Calculated properties

Q: What does r2SCAN meta-GGA give for Ag diffusion along the Σ3(111)[1-10] symmetric tilt GB in bcc Mo (remark: this method missed its lab check)?
A: The energy of the substitutional Ag above the most stable state of Ag there is 0.00 eV, the energy of the pair of substitutional Ag and a vacancy on Mo sites above the most stable state of Ag there is 0.93 eV and the energy of the Ag interstitial or interstitialcy above the most stable state of Ag there is 1.08 eV.

Task: estimate the DFT (PBEsol) result for a 6-atom magnesium cluster supported on bare β-Si3N4(0001) (lowest form found, unreacted with the surface) (remark: the same calculation in r2SCAN+rVV10 missed its lab check; an atom lies within the surface; the intact adatom is only metastable; the surface is metastable, as it has a lower form; the flat form isn't level).
Answer: energy to detach one atom as an isolated adatom -0.74 eV

Q: What does ωB97M-V/SMD//B3LYP-D4 with no outer waters give for the aqueous conversion of [ScCl(H2O)5]²⁺ (octahedral, singlet) to [ScCl(H2O)6]²⁺ (pentagonal bipyramidal, singlet) (balanced by liquid water) (remark: not checked against measurements)?
A: The standard Gibbs energy change at 25 °C is 11.0 kJ/mol.

Task: estimate the DD-RSH-CAM result for a W_{Zn} center in MgSe2Zn (space group P-4m2) (an ordered alloy).
Answer: zero phonon line (electron capture at charge +2) 2.15 eV, relaxation energy (electron capture at charge +2) 0.51 eV, mean phonon energy (electron capture at charge +2) 28 meV, lower bound on the Huang Rhys factor (electron capture at charge +2) 18.4, classical barrier to nonradiative capture (electron capture at charge +2) 1.33 eV and emission peak if radiative (electron capture at charge +2) 1.64 eV

Q: What does RPBE on r2SCAN geometries give for one impact of a neutral 15 eV Ar atom on initially bare Cu(111), after adding 9.1 Cl per nm² (incident along the normal, aimed at a point 0.1 Å from the highest atom, which is Cl, on a line that passes 0.11 Å from Cl 1.6 Å above the top and 1.10 Å from Cu 0.4 Å below the top, slab at 0 K, at the moment of the greatest force on the projectile) (remark: not checked against measurements; one trajectory, not a mean)?
A: The potential energy (relative to the slab at rest and the projectile far away) is 8.27 eV.

Task: estimate the LAK on r2SCAN geometries result for an In atom (bonded to 6 O; 3.66 Å from the defect) at interstitial H (charge +1; as a hydroxyl; nearest metals Ga at 2.5 Å, In at 2.6 Å, In at 2.9 Å, In at 3.0 Å and In at 3.1 Å) in amorphous indium gallium oxide with an atomic In:Ga ratio of 3:1 (remark: such values missed their lab check, which had only other elements; a learned potential made the glass; the sign means little, as η is near 1).
Answer: quadrupole coupling C_Q of ¹¹⁵In -332 MHz

Task: estimate the RPBE//rev-vdW-DF2 result for the formation of CH3N(CH2)NH2* and H* from (CH3)2NNH2* on the Ir(111) slab with Cp preadsorbed at a surface density of 1.9 nm⁻² (1.61 nm² cell) (remark: the layer has a lower arrangement that the search missed).
Answer: activation barrier from the adsorbed reactant 0.87 eV

Q: What does rev-vdW-DF2 on r2SCAN+rVV10 geometries give for the reaction B-C + CH3OH → B-OCH3 + H-C of one molecule with one B-C bond in amorphous SiBCN containing 8 atomic percent hydrogen (modeled as Si28B24N54C8H10) (at one 1.55 Å bond picked as typical, with the attacked B bonded to 2 N and 1 C, and the leaving C to 2 B and 2 Si at angles of 99°, 111° and 118° to the bond) (remark: not checked against measurements; the glass is a bond-switching model; this glass's gap and easiest reactions may be those of defects)?
A: The energy of the molecule beside the bond before it reacts (relative to the free gas and the empty glass) is -0.71 eV.

Task: estimate the binary-encounter-Bethe (BEB) theory on G0W0 levels//ωB97X-D3(BJ) result for gaseous SeH(SH) (name: hydrido(sulfanyl)selenium) (remark: not checked against measurements).
Answer: electron-impact ionization rate coefficient (Maxwellian electrons, kT = 2 eV) 4.1e-16 m³/s, electron-impact ionization rate coefficient (Maxwellian electrons, kT = 3 eV) 3e-15 m³/s, electron-impact ionization rate coefficient (Maxwellian electrons, kT = 5 eV) 1.7e-14 m³/s and electron-impact ionization rate coefficient (Maxwellian electrons, kT = 10 eV) 7.8e-14 m³/s

Q: What does rev-vdW-DF2 give for Mg_3 cluster on hydroxylated α-Al2O3(0001) with 15.3 bridging OH groups per nm² (lowest form found, unreacted with the surface) (remark: the same calculation in r2SCAN+rVV10 missed its lab check; may include a change of the surface itself)?
A: The binding energy per atom against isolated adatoms (positive if bound) is 0.17 eV, the energy to detach one atom as an isolated adatom is 0.60 eV, the energy per atom relative to the bulk metal is 0.79 eV and the binding energy per atom against free atoms (positive if bound) is 0.58 eV.

Task: estimate the r2SCAN with semicore states result for an O atom (bonded to 4 In at 2.11 to 2.47 Å) in amorphous indium gallium zinc oxide with an atomic ratio of In:Ga:Zn = 2:1:3 (defect-free, quenched sample 6) (remark: such values missed their lab check; a learned potential made the glass; the sign means little, as η is near 1).
Answer: quadrupole coupling C_Q of ¹⁷O 1.55 MHz

Q: What does transition-state theory on r2SCAN+rVV10 give for Y_1 on Al(111) (remark: this method missed its lab check on barriers; only a scale, as the barrier is under 3 kT)?
A: The rate per path of hopping in the easiest direction (400 °C) is 1.2e+11 s⁻¹.

Task: estimate the RPBE//rev-vdW-DF2 result for the reaction Ru(CH2CHCHCH2)(CO)3* → Ru(CH2CHCHCH)(CO)3* + H* on Ru(0001) precovered with 1.9 CH2CHCHCH2 per nm² (1.59 nm² cell) (remark: a ligand is bound by another atom than usual).
Answer: activation barrier from the adsorbed reactant 0.36 eV

Q: What does G0W0@ωB97X-D3(BJ)//ωB97X-D3(BJ) give for gaseous GeMe(CF3) (name: methyl(trifluoromethyl)germanium)?
A: The binding energy of occupied level 7 (counted from the highest, with levels of like energy grouped) is 16.1 eV, the binding energy of occupied level 8 (counted from the highest, with levels of like energy grouped) is 16.3 eV, the binding energy of occupied level 9 (counted from the highest, with levels of like energy grouped) is 19.3 eV and the binding energy of occupied level 10 (counted from the highest, with levels of like energy grouped) is 19.5 eV.

Task: estimate the r2SCAN+rVV10 result for SiH2I2 adsorbed on α-cristobalite SiO2(101) with 4.9 F per nm² (coverage 0.61 per nm², intact).
Answer: deformation energy of the surface 0.01 eV, deformation energy of the adsorbate 0.00 eV, interaction energy of the deformed adsorbate and surface -0.47 eV, nonlocal dispersion term of the adsorption energy -0.31 eV, zero-point energy change on adsorption 0.01 eV and highest harmonic wavenumber of the adsorbate 2276 cm-1

Q: What does transition-state theory on r2SCAN+rVV10 give for the reaction Si-N + CH3OH → Si-OCH3 + H-N of one molecule with one Si-N bond in Si2N2O (amorphous) (at one 1.75 Å bond picked as typical, with the attacked Si bonded to 1 O and 3 N, and the leaving N to 3 Si at angles of 87° and 134° to the bond) (remark: not checked against measurements; a learned potential made the glass; other bonds change too; may be several orders of magnitude too high; the attacked bond doesn't fully break; no tunnelling or back reaction)?
A: The log10 of the rate per bond in s⁻¹ (in equilibrium with the gas at 1 bar, 25 °C) is -44.8.

Task: estimate the optB86b-vdW on r2SCAN geometries result for vacancy-mediated migration of Ge in molybdenum monophosphide (space group P-6m2) (on P's site, paired with a vacancy of P) (remark: not checked against measurements).
Answer: solute-vacancy binding energy (positive if they attract) 0.01 eV

Task: estimate the binary-encounter-Bethe (BEB) theory on G0W0 levels//ωB97X-D3(BJ) result for gaseous HfCl(NMe2) (name: chloro(dimethylamido)hafnium) (remark: not checked against measurements; the spin-orbit correction may lower a closed shell slightly too much).
Answer: electron-impact ionization rate coefficient (Maxwellian electrons, kT = 2 eV) 1.9e-15 m³/s, electron-impact ionization rate coefficient (Maxwellian electrons, kT = 3 eV) 9e-15 m³/s, electron-impact ionization rate coefficient (Maxwellian electrons, kT = 5 eV) 3.9e-14 m³/s and electron-impact ionization rate coefficient (Maxwellian electrons, kT = 10 eV) 1.5e-13 m³/s

Task: estimate the r2SCAN meta-GGA result for a P_{C}-Si_{C} pair in 4H-carborundum (4H polytype, charge +1, Cs symmetry, local vibrational mode: the 2nd highest of 3, in a phonon gap) (remark: its lab check passed, but had no case like this).
Answer: isotope shift of the harmonic wavenumber (³⁰Si in place of ²⁸Si at the defect's Si) -10.2 cm-1

Task: estimate the optB88-vdW//rev-vdW-DF2 result for cyclo[CH(SiCl)CHCHCHCH]* → cyclo[CH(Si)CHCHCHCH]* + Cl* on the Sc/Si-terminated ScSi(010) surface (axes c < a < b) (remark: the same calculation in rev-vdW-DF2 missed its lab check).
Answer: activation barrier from the adsorbed reactant 0.00 eV

Task: estimate the optB88-vdW//rev-vdW-DF2 result for the splitting of surface-bound AlH(CH3)2 into surface-bound Al(CH3)2 and H on the Al/Ir-terminated (110) face of IrAl already carrying 15.6 adsorbed iridium atoms per square nanometer (1.02 nm² cell) (remark: the same calculation in rev-vdW-DF2 missed its lab check on clean surfaces' barriers; an adsorbed state may be short-lived).
Answer: reverse activation barrier from the separately adsorbed products 0.54 eV

Task: estimate the detailed balance with unit sticking on RPBE//rev-vdW-DF2 result for HF* on Si-terminated ZrSi2(021) (c < a < b) (remark: the same calculation in rev-vdW-DF2 missed its lab check on binding energies).
Answer: log10 of the desorption rate constant in s⁻¹ (200 °C) 13.5, log10 of the desorption rate constant in s⁻¹ (300 °C) 13.8 and log10 of the desorption rate constant in s⁻¹ (400 °C) 13.9

Q: What does PBEsol + Landauer transport give for the (21-31) twin interface in hcp Zr (remark: the same calculation in r2SCAN missed its lab check; may depend on the cell's size)?
A: The specific resistance is 2.87 fΩ m², the mean electron reflection probability is 59.8 % and the Landauer conductance per area is 0.2087 ×10¹⁵ S/m².

Task: estimate the r2SCAN on HSE06 geometries result for a W_{Hf}-O_{i} pair in hafnium zirconate (space group Pc) (polar orthorhombic phase, Hf and Zr in alternate (001) planes, charge -2, spin 1, about C1 symmetry, nucleus: Hf with 7 O at 2.05 to 2.24 Å, 3.5 Å from the atom with the most spin).
Answer: net spin on the atom (in its Voronoi cell) 0.006 electrons

Q: What does r2SCAN on HSE06 geometries give for a B_{Ga}-Cd_{Ga} pair in gallium mononitride (charge 0, spin 1/2, about C1 symmetry, nucleus: Ga with 4 N at 1.94 to 2.00 Å, 3.28 Å from the atom with the most spin) (remark: the isotropic part lacks core polarization; in a test radical the isotropic part was over 25% off the all-electron value)?
A: The isotropic ⁶⁹Ga hyperfine coupling a is -16.3 MHz and the axial ⁶⁹Ga hyperfine coupling b (A∥ = a + 2b) is 0.49 MHz.

Q: What does HSE06 on r2SCAN geometries give for an O atom (bonded to 1 In and 2 Zn; to 2 In and 2 Zn without the defect; 3.81 Å from the defect) at interstitial H (charge -1; as a hydroxyl; nearest metals Zn at 2.4 Å, Zn at 2.5 Å, Zn at 2.8 Å, Zn at 2.8 Å and Zn at 2.8 Å) in amorphous indium zinc oxide with an atomic In:Zn ratio of 1:1 (remark: such values missed their lab check; a learned potential made the glass; it may ionize in a larger cell; metals trap two of the electrons, and in HSE06 such forms are almost never as stable as charge +1; the sign means little, as η is near 1)?
A: The quadrupole coupling C_Q of ¹⁷O is 2.98 MHz.

Task: estimate the DD-PBE0 on HSE06 geometries result for Ag on Zn's site next to N on O's site in wurtzite ZnO (space group P63mc) (charge +2, spin 1, about Cs symmetry, nucleus: O with 3 Zn at 1.92 to 1.94 Å and 1 Ag at 2.25 Å, 3.24 Å from the atom with the most spin, mean of 2 alike).
Answer: isotropic ¹⁷O hyperfine coupling a -6.57 MHz, axial ¹⁷O hyperfine coupling b (A∥ = a + 2b) -2.90 MHz, quadrupole coupling eQVzz/h of ¹⁷O 2.21 MHz and net spin on the atom (in its Voronoi cell) 0.032 electrons

Task: estimate the optB88-vdW//rev-vdW-DF2 result for the reaction Co(Me-amd)2* → Co(CH3NC(CH2)NCH3)(Me-amd)* + H* on Si-terminated CoSi2(111) precovered with 8.1 H per nm² (1.49 nm² cell, Me-amd: N,N'-dimethylacetamidinate) (remark: the same calculation in rev-vdW-DF2 missed its lab check on clean surfaces' barriers; it may split as it lands; the layer has a lower arrangement that the search missed).
Answer: activation barrier from the adsorbed reactant 1.43 eV

Task: estimate the LAK on r2SCAN geometries result for an O atom (bonded to 4 Zn at 1.91 to 2.08 Å) in amorphous gallium zinc oxide with an atomic Ga:Zn ratio of 1:5 (defect-free, quenched sample 7) (remark: such values missed their lab check; a learned potential made the glass).
Answer: quadrupole coupling C_Q of ¹⁷O -1.52 MHz

Q: What does r2SCAN meta-GGA give for a Ca_{Ti} center in RuTi (space group Pm-3m)?
A: The Bader charge of Ca is 1.13 e, the magnetic moment of Ca is 0 μB, the relaxation volume is 7.3 Å³, the shortest Ca-Ru distance is 2.75 Å and the shortest Ca-Ti distance is 3.09 Å.

Task: estimate the HSE06 on r2SCAN geometries result for vanadium on the aluminum sublattice at a threading mixed dislocation with b = 1/3⟨11-23⟩ in aluminium nitride (space group P63mc) (Burgers vector 1/3⟨11-23⟩, line along [0001], glide plane (1-100), lowest core structure found, one defect per 10.0 Å of line) (remark: the same calculation in r2SCAN missed its lab check in Si; may not be converged with the cell's size).
Answer: binding energy to the dislocation (positive if they attract, Fermi level 1.35 eV above the valence band) 1.95 eV and binding energy to the dislocation (positive if they attract, Fermi level 4.15 eV above the valence band) 1.67 eV

Task: estimate the ωB97X-D3(BJ) result for the prereaction complex for the ligand exchange MoBr4(g) + SiH2I2(g) → MoBr3I(g) + SiH2BrI(g) (triplet).
Answer: Mo-Br distance (bond that the reaction breaks) 2.39 Å, Mo-Br Mayer bond order (bond that the reaction breaks) 1.07, Si-I distance (bond that the reaction breaks) 2.45 Å, Si-I Mayer bond order (bond that the reaction breaks) 1.02, Mo-I distance (bond that the reaction forms) 2.88 Å and Mo-I Mayer bond order (bond that the reaction forms) 0.49